Calculated properties

- EuHCl in P4/nmm, at 600 K: r2SCAN meta-GGA lattice thermal conductivity along the a axis 1.8 W/m·K, κ_lat (b axis) 1.8 W/m·K, lattice thermal conductivity κl in the c direction 1.0 W/m·K
- NiAs2O4 in P42/mbc, at 600 K: r2SCAN+U κL 3.3 W/m·K, isotopically pure κph 3.3 W/m·K, lattice thermal conductivity κL for 100 nm grains 2.6 W/m·K, lattice contribution to the thermal diffusivity 1.2 mm²/s, volumetric heat capacity at constant volume 2.79 MJ/(m³ K), heat-capacity-weighted relative anharmonic linewidth (% of phonon frequency) 3.7
- SrSnGeO5 in C2/c, at 300 K: r2SCAN meta-GGA lattice thermal conductivity along the a axis 4.3 W/m·K, κ_lat (b axis) 4.0 W/m·K, lattice thermal conductivity κl in the c direction 3.5 W/m·K
- VMoO5 in Cm, at 600 K: r2SCAN+U κL 3.8 W/m·K, isotopically pure κph 3.8 W/m·K, lattice thermal conductivity κL for 100 nm grains 3.1 W/m·K, lattice contribution to the thermal diffusivity 1.2 mm²/s, volumetric heat capacity at constant volume 3.10 MJ/(m³ K), heat-capacity-weighted relative anharmonic linewidth (% of phonon frequency) 5.7
- Na3SnSi3O9F in C2/m, at 300 K: r2SCAN meta-GGA κL 2.6 W/m·K, isotopically pure κph 2.6 W/m·K, lattice thermal conductivity κL for 100 nm grains 2.1 W/m·K, lattice contribution to the thermal diffusivity 1.2 mm²/s, volumetric heat capacity at constant volume 2.20 MJ/(m³ K), heat-capacity-weighted relative anharmonic linewidth (% of phonon frequency) 2.9
- BaMnSbF in P4/nmm, at 300 K: r2SCAN+rVV10 lattice thermal conductivity along the a axis 6.4 W/m·K, κ_lat (b axis) 6.4 W/m·K, lattice thermal conductivity κl in the c direction 4.8 W/m·K
- KTlO in C2/m, at 300 K: r2SCAN+rVV10 lattice thermal conductivity along the a axis 1.5 W/m·K, κ_lat (b axis) 3.6 W/m·K, lattice thermal conductivity κl in the c direction 2.1 W/m·K
- Cr4SnSe8 in F-43m, at 600 K: r2SCAN meta-GGA (remark: metallic, and in good metals electrons carry most of the heat; the lattice part leaves out scattering by electrons, so may be too high) κL 3.4 W/m·K, isotopically pure κph 3.4 W/m·K, lattice thermal conductivity κL for 100 nm grains 2.1 W/m·K, lattice contribution to the thermal diffusivity 1.9 mm²/s, volumetric heat capacity at constant volume 1.74 MJ/(m³ K), heat-capacity-weighted relative anharmonic linewidth (% of phonon frequency) 2.1